A Ga(N) center in wurtzite gallium mononitride [P63mc, no. 186] (net spin 2 μB at charge 0 and 1 μB at charge -1) was studied in HSE06 + one-dimensional multiphonon theory (remark: from an extrapolated curve; other routes probably dominate; such values missed their lab check badly, and real capture can be far faster), where its direct multiphonon electron capture cross-section at 300 K, charge state 0 equals 7.5e-17 cm², its direct multiphonon electron capture cross-section at 150 K, charge state 0 equals 1.2e-16 cm², its direct multiphonon electron capture cross-section at 450 K, charge state 0 equals 5.5e-17 cm², its direct multiphonon electron capture coefficient at 300 K for the defect in charge state 0 equals 2e-09 cm³/s and its thermal activation energy of σn near 300 K, electron capture at q = 0 equals -0.02 eV.
Within r²SCAN + one-dimensional multiphonon theory with HSE06 coupling, a Pt(Hf) center in hafnium zirconate [Pc, no. 7] (net spin 0 μB at charge -2 and 1 μB at charge -3, in a metastable form at charge -3) (remark: one charge is never the lowest (negative U); such values missed their lab check badly, and real capture can be far faster) is found to have a direct multiphonon electron capture cross-section at 300 K, charge state -2 of 6.5e-20 cm².
Within HISS + one-dimensional multiphonon theory with HSE06 coupling, an As(O) center in monoclinic gallium sesquioxide (on the O site with 4 Ga neighbours at a mean 2.01 Å, net spin 0 μB at charge +5 and 1 μB at charge +4) (remark: it has rearranged away from the named sites; the same atoms are lower as another defect; one charge is never the lowest (negative U); an unsure charge correction; from an extrapolated curve; near or past the s-wave limit, so it only shows fast capture; such values missed their lab check badly, and real capture can be far faster) is found to have a direct multiphonon electron capture cross-section at 300 K, charge state +5 of 2.4e-13 cm².
Within HSE06 + one-dimensional multiphonon theory, a Be(C) center in 4H-carborundum [P63mc, no. 186] (on the quasi-cubic site of C, net spin 2 μB at charge +2 and 3 μB at charge +1, in a metastable form at charge +2) (remark: it has rearranged away from the named sites; one charge is never the lowest (negative U); one vibration describes it poorly; other routes probably dominate; such values missed their lab check badly, and real capture can be far faster) is found to have a direct multiphonon electron capture cross-section at 300 K, charge state +2 of 1.9e-21 cm², a direct multiphonon electron capture cross-section at 150 K, charge state +2 of 2.5e-21 cm², a direct multiphonon electron capture cross-section at 450 K, charge state +2 of 2.5e-21 cm², a direct multiphonon electron capture coefficient at 300 K for the defect in charge state +2 of 3.6e-14 cm³/s and a thermal activation energy of σn near 300 K, electron capture at q = +2 of 0.01 eV.
A Se(O) center in sapphire (aluminum(III) oxide) (net spin 1 μB at charge +1 and 0 μB at charge 0) was studied in HISS + one-dimensional multiphonon theory with HSE06 coupling (remark: one charge is never the lowest (negative U); depends on where the coupling is taken; such values missed their lab check badly, and real capture can be far faster), where its hole capture cross section by direct multiphonon emission at 300 K for the defect in charge state 0 equals 9.1e-20 cm².
A nearest-neighbor Mg(Si)–H(i) pair in alpha-quartz silicon(IV) oxide (net spin 0 μB at charge +1 and 1 μB at charge 0, in a metastable form at charge +1) was studied in HISS + one-dimensional multiphonon theory with HSE06 coupling (remark: it has rearranged away from the named sites; a lower electronic state was found; one vibration describes it poorly; from an extrapolated curve; other routes probably dominate; such values missed their lab check badly, and real capture can be far faster), where its direct multiphonon electron capture cross-section at 300 K, charge state +1 equals 1.4e-15 cm².
Within HISS + one-dimensional multiphonon theory with HSE06 coupling, a S(N) center in β-trisilicon tetranitride [P63/m, no. 176] (on the N site with 3 Si neighbours at a mean 1.73 Å, net spin 1 μB at charge 0 and 0 μB at charge -1) (remark: one charge is never the lowest (negative U); such values missed their lab check badly, and real capture can be far faster) is found to have a direct multiphonon electron capture cross-section at 300 K, charge state 0 of 1.8e-16 cm².
Within HISS + one-dimensional multiphonon theory with HSE06 coupling, a nearest-neighbor Pt(Si)–Na(i) pair in c-elemental silicon (net spin 1 μB at charge 0 and 0 μB at charge -1) (remark: the spin is unsure; such values missed their lab check badly, and real capture can be far faster) is found to have a direct multiphonon electron capture cross-section at 300 K, charge state 0 of 2.9e-16 cm².